Calculations on FE PbZr0.5Ti0.5O3 (tetragonal, P4mm, (001) orientation) between the O-terminated (101) faces of two RuO2 electrodes shorted together (11 cation planes thick, ending in PbO, ordered alloy, rutile RuO2 strained to fit the film, single domain) with LDA on r2SCAN+rVV10 geometries (remark: not checked against measurements; the electrode is strained by up to 5.5%; an interface reacted) yield an E_z in the film (+z along the out-of-plane polarization) of -3.4 MV/cm.

With LDA on r2SCAN+rVV10 geometries, we obtain for a shorted capacitor of polar (Pca21) Hf0.5Zr0.5O2 (001) on W(110) and under Mo(110) (8 cation planes thick, ordered alloy, bcc W and bcc Mo strained to fit the film, abrupt single-domain model, polarization counted from cubic fluorite, polarized toward the top interface) (remark: not checked against measurements) an E_z in the film (+z along the out-of-plane polarization) of -0.7 MV/cm.

With TASK on r2SCAN+rVV10 geometries, we obtain for a P42/nmc-phase HfO2(100) slab between two Ti-terminated TiN(111) contacts held at the same potential (8 cation planes thick, clamped to the polar phase's lattice, pseudocubic indices, fourfold axis in the plane along the polar phase's long axis, rock-salt TiN strained to fit the film, abrupt single-domain model) (remark: not checked against measurements) a magnitude of E_⊥ in the film of 0.0 MV/cm.

With RPBE on r2SCAN+rVV10 geometries, we obtain for a shorted thin-film capacitor of wurtzite-structured ZnO(0001) with O-terminated RuO2(101) as top and bottom electrodes (8 cation planes thick, rutile RuO2 strained to fit the film, abrupt single-domain model) (remark: not checked against measurements; carriers spilled into the film in r2SCAN+rVV10, so barriers and fields reflect a pinned band edge, not the interface) an E_z in the film (+z along the out-of-plane polarization) of -6.3 MV/cm.

Calculations on the RhAl(110)/wz-AlN(0001)/RhAl(110) stack in short circuit (8 cation planes thick, CsCl-type RhAl strained to fit the film, abrupt single-domain model) with r2SCAN+rVV10 (remark: not checked against measurements; the electrode is strained by up to 6.4%; sensitive to the k-mesh) yield an E_z in the film (+z along the out-of-plane polarization) of -0.8 MV/cm.

Calculations on a shorted thin-film capacitor of wurtzite-structured Al0.67Sc0.33N(0001) with N-terminated VN(111) as top and bottom electrodes (8 cation planes thick, ordered alloy with zigzag chains of the rarer cation, rock-salt VN strained to fit the film, abrupt single-domain model) with PBEsol on r2SCAN+rVV10 geometries (remark: not checked against measurements; an electrode reconstructed; sensitive to spin) yield an E_z in the film (+z along the out-of-plane polarization) of -0.2 MV/cm.

Calculations on a shorted thin-film capacitor of wurtzite-structured Al0.75Y0.25N(0001) with Si-terminated NiSi2(111) as top and bottom electrodes (8 cation planes thick, ordered alloy with zigzag chains of the rarer cation, fluorite-type NiSi2 strained to fit the film, abrupt single-domain model) with RPBE on r2SCAN+rVV10 geometries (remark: not checked against measurements) yield an E_z in the film (+z along the out-of-plane polarization) of -1.8 MV/cm.

With LDA on r2SCAN+rVV10 geometries, we obtain for a short-circuited Al(111)/HfO2(111)/Al(111) capacitor with the film in the ferroelectric Pca2_1 phase (6 cation planes thick, fcc Al strained to fit the film, abrupt single-domain model, polarization counted from cubic fluorite) (remark: not checked against measurements) an E_z in the film (+z along the out-of-plane polarization) of 1.2 MV/cm.

With LDA on r2SCAN+rVV10 geometries, we obtain for a shorted SrRuO3(001)/PbZr0.5Ti0.5O3(001)/SrRuO3(001) MFM stack (tetragonal P4mm ferroelectric, RuO2 electrode termination) (17 cation planes thick, ending in PbO, ordered alloy, cubic perovskite SrRuO3 strained to fit the film, abrupt single-domain model) (remark: not checked against measurements; sensitive to spin) an E_z in the film (+z along the out-of-plane polarization) of -3.1 MV/cm.

Calculations on the Ta/o-Hf0.5Zr0.5O2/Ta stack in short circuit ((001)-oriented Pca2_1 film, (110)-oriented metal) (8 cation planes thick, ordered alloy, bcc Ta strained to fit the film, abrupt single-domain model, polarization counted from cubic fluorite) with TASK on r2SCAN+rVV10 geometries (remark: not checked against measurements) yield an E_z in the film (+z along the out-of-plane polarization) of 2.3 MV/cm.

With r2SCAN+rVV10, we obtain for the W/o-Hf0.5Zr0.5O2/W stack in short circuit ((001)-oriented Pca2_1 film, (110)-oriented metal) (8 cation planes thick, ordered alloy, bcc W strained to fit the film, single domain, polarization counted from cubic fluorite, with Si in place of all the outermost cations at its top interface, polarized away from the top interface) (remark: not checked against measurements; an interface reacted) an E_z in the film (+z along the out-of-plane polarization) of 1.7 MV/cm.

With self-consistent HSE06 on r2SCAN+rVV10 geometries, we obtain for a shorted thin-film capacitor of wurtzite-structured AlN(0001) with Nb-terminated NbN(111) as top and bottom electrodes (8 cation planes thick, rock-salt NbN strained to fit the film, abrupt single-domain model) (remark: not checked against measurements; an electrode reconstructed; a hybrid is unreliable in the metal) an E_z in the film (+z along the out-of-plane polarization) of -3.0 MV/cm.

Calculations on (0001)-oriented wurtzite-type AlN between B-terminated TiB2(0001) electrodes at zero bias (8 cation planes thick, AlB2-type TiB2 strained to fit the film, abrupt single-domain model) with TASK on r2SCAN+rVV10 geometries (remark: not checked against measurements) yield an E_z in the film (+z along the out-of-plane polarization) of 7.7 MV/cm.

Calculations on a short-circuited Cu(111)/Hf0.5Zr0.5O2(111)/Cu(111) capacitor with the film in the ferroelectric Pca2_1 phase (6 cation planes thick, ordered alloy, fcc Cu strained to fit the film, abrupt single-domain model, polarization counted from cubic fluorite) with RPBE on r2SCAN+rVV10 geometries (remark: not checked against measurements; the electrode is strained by up to 5.7%) yield an E_z in the film (+z along the out-of-plane polarization) of -0.8 MV/cm.

With r2SCAN+rVV10, we obtain for (0001)-oriented wurtzite-type Al0.67Sc0.33N between Ti-terminated TiB2(0001) electrodes at zero bias (8 cation planes thick, ordered alloy with zigzag chains of the rarer cation, AlB2-type TiB2 strained to fit the film, abrupt single-domain model) (remark: not checked against measurements; the electrode is strained by up to 6.8%; sensitive to spin) an E_z in the film (+z along the out-of-plane polarization) of 6.8 MV/cm.

Calculations on a shorted thin-film capacitor of wurtzite-structured GaN(0001) with N-terminated ZrN(111) as top and bottom electrodes (8 cation planes thick, rock-salt ZrN strained to fit the film, abrupt single-domain model) with PBEsol on r2SCAN+rVV10 geometries (remark: not checked against measurements; carriers spilled into the film in r2SCAN+rVV10, so barriers and fields reflect a pinned band edge, not the interface) yield an E_z in the film (+z along the out-of-plane polarization) of 6.0 MV/cm.